Simulation summary

AlN(0001) with 75% of the surface Al atoms bearing NH2 and 25% bearing NH3, reaction N-H* + Hf(NO3)4 → N-Hf(NO3)3* + HNO3, 1.00 nm² supercell by r2SCAN+rVV10 (remark: this method missed its lab check on barriers; a higher saddle may lie on the way; the adsorbed molecule has a nearly broken bond; the polar slab has an unscreened field) => ΔE‡ (from the adsorbed state) 1.90 eV
tetragonal polymorph of HfO2 (P42/nmc) with tin replacing 25% of the host cations, fully relaxed, single Hf24Sn8O64 SQS by r2SCAN+rVV10 (remark: this method missed its lab check; the tetragonal cell is distorted, and is tetragonal only on average) => ε_r^S (static, mean) 40.6, lowest eigenvalue of the clamped static dielectric tensor 15.8, intermediate principal component of the static permittivity tensor (clamped) 45.0, largest principal static ε_r at constant strain 61.1
coherent, periodic multilayer of rock-salt-type SrO and BaO with layers parallel to (001), repeated bilayers of 1 and 1 cation planes, free of stress, P4/mmm symmetry, pseudocubic axes chosen so that a ≤ b by PBEsol on r2SCAN+rVV10 geometries (remark: this method missed its lab check; its symmetry isn't settled) => electronic dielectric constant along a 4.08, high-frequency relative permittivity ε_∞ in the b direction 4.08, optical-frequency dielectric constant for E ∥ c 4.08
pre-reaction complex of the gas-phase ligand exchange Co(CH2CHCH2)(CO)3 + Al(CH3)2Cl → CoCl(CO)3 + Al(CH2CHCH2)(CH3)2, calculated as a singlet by r2SCAN-D4//ωB97X-D3(BJ) (remark: not checked against measurements) => ΔH_298 with respect to the isolated reactants -31.8 kJ/mol
half-Heusler MgNiSb, DFT-r2SCAN optimised crystal structure by LAK => ρ₀λ figure of merit in the constant-mean-free-path approximation 10.5 ×10⁻¹⁶ Ω m²
gas-phase dissociative electron attachment e⁻ + GeH2Ph → GeHPh⁻ + H by PBE0-D3(BJ)//ωB97X-D3(BJ) (remark: not checked against measurements) => reaction threshold energy from thermochemistry at 0 K 1.11 eV
free-standing (010) slab of antipolar orthorhombic (Pbca) ZrO2 with 6 cation layers, indexed with a = 10.1 Å, b = 5.3 Å, c = 5.1 Å, clean slab biaxially strained by +3% by LDA on r2SCAN+rVV10 geometries (remark: not checked against measurements; it may have no barrier to the lower form; only metastable) => surface energy (mean of both faces, relative to the equally strained crystal) 1.50 J/m2, E_rel (ref. bulk m-phase, P21/c, at zero strain) 570.6 meV per cation, absolute vacuum-level difference between the two surfaces 0.00 eV
interstitial H near the interface of monoclinic HfO2(001) on amorphous SiO2, 0.6 Å into the monoclinic HfO2 from interface 2, bonded to 1 O at charge +2, bonded to 1 Hf + 1 Si at charge -1 by HSE06 (remark: one site in one model; one charge is only metastable; its depth differs with its charge; this method missed its lab check) => height of the +2/+1 charge-state transition level above the valence band maximum of monoclinic HfO2 -0.33 eV, (+2/+1) trap depth below the conduction band of monoclinic HfO2 (E_C − E_T) 6.02 eV, (+2/+1) charge transition level above the VBM of amorphous SiO2 0.28 eV, thermodynamic transition level (+2/+1), energy below the conduction band minimum of amorphous SiO2 7.20 eV
bixbyite In2O3 [Ia-3], Ge on In's site next to interstitial F, charge +1, spin 1/2, on the In site with 6 O at a mean 2.18 Å, about C1 symmetry, nucleus: In with 6 O at 2.12 to 2.28 Å, 3.55 Å from the atom with the most spin by HSE06 (remark: a lower, rearranged state exists; the isotropic part lacks core polarization) => principal ¹¹⁵In hyperfine coupling constant of smallest magnitude -13.3 MHz, indium-115 hyperfine tensor eigenvalue with the second-largest absolute value -14.3 MHz, ¹¹⁵In HFC tensor principal value of greatest magnitude -15.6 MHz
AlH(Me-amd) adsorbed on Al/Rh-terminated RhAl(110), Me-amd: N,N'-dimethylacetamidinate by rev-vdW-DF2 (remark: this method missed its lab check) => formation energy referenced to solid Al and gas-phase CH4, NH3 and H2 1.15 eV
Cl-loss channel forming Nb(SiH3)Cl3⁻ in DEA to gaseous Nb(SiH3)Cl4 by B2GP-PLYP-D3(BJ)//ωB97X-D3(BJ) (remark: not checked against measurements) => reaction threshold energy from thermochemistry at 0 K 0.96 eV
dissociation of adsorbed HCHO into CH2* and O* on Si-terminated NiSi2(111) by rev-vdW-DF2 (remark: this method missed its lab check) => transition-state energy relative to the adsorbed reactant 1.02 eV, E_a,app (from the gas-phase reactant) -0.45 eV
stepped W(110) surface with a single Rh adatom at a close-packed step by transition-state theory on PBEsol with r2SCAN+rVV10's prefactor (remark: the same calculation in r2SCAN+rVV10 missed its lab check on barriers) => hopping rate per path along the step edge, at its foot, at 25 °C 1700 s⁻¹, hopping rate per path along the step edge, at its foot, at 100 °C 120000 s⁻¹, hopping rate per path along the step edge, at its foot, at 250 °C 1.6e+07 s⁻¹, hopping rate per path along the step edge, at its foot, at 400 °C 2.5e+08 s⁻¹
diamond cubic Si [Fd-3m], complex of the H interstitial and a substitutional Au atom, charge -2, C3v symmetry, atom: the defect's H, with 1 Au as neighbours by r2SCAN => maximum eigenvalue of the atom's 3×3 on-site Hessian block (all other atoms frozen) 13.9 eV/Å², on-site IFC (intermediate axis, other atoms fixed) 0.90 eV/Å², on-site IFC (softest axis, other atoms fixed) 0.87 eV/Å², decrease in harmonic zero-point energy on replacing hydrogen with deuterium 53 meV
amorphous InGaZnO4 generated with a cooling rate of 3 K/ps, Zn atom (bonded to 5 O; to 4 O without the defect; 3.83 Å from the defect) at interstitial H (charge +1; as a hydroxyl; nearest metals Zn at 2.4 Å, Zn at 2.4 Å, In at 2.6 Å, Zn at 2.7 Å and In at 2.9 Å) by HSE06 on r2SCAN geometries (remark: such values missed their lab check; a learned potential made the glass) => C_Q (e²qQ/h) of ⁶⁷Zn -23.3 MHz
TiO2(001) (anatase, clean surface) by HSE06 ΔSCF on r2SCAN+rVV10 geometries (remark: the real surface's full reconstruction is left out) => vacuum-referenced O 1s XPS binding energy of the interior component at a depth of roughly 4 Å (calibrated to a single measured peak) 535.13 eV